With HSE06-D3(BJ)//r2SCAN+rVV10 with a ωB97M-V cluster correction, we obtain for the etch step (*O)3SiF + HF(g) + MeOH(g) → (*O)2SiF2 + *OH + CH3OH(g) (HF breaking the Si-O back bond, with MeOH as the proton's relay) on low-cristobalite SiO2(101) carrying 4.9 single silanol (≡Si–OH) sites per nm² (simulation box with 1.63 nm² in-plane area) (remark: r2SCAN+rVV10 missed its lab check on barriers) an activation barrier (from the adsorbed state) of 1.60 eV, a transition-state energy (relative to the separated reactants) of 0.22 eV and a reverse barrier (from the adsorbed products) of 0.64 eV.